The (211) surface of YPd2O4 (I41/a) was studied in DFT-r2SCAN (remark: on (211), next to O and Pd), where its H2 dissociation barrier relative to the adsorbed molecule at the r2SCAN level equals 0.14 eV, its r2SCAN final-state (FS) energy of H2 split into neighbouring adsorbates equals -1.52 eV and its r2SCAN TS energy for H2 dissociation relative to the gas-phase molecule and clean surface equals -0.61 eV.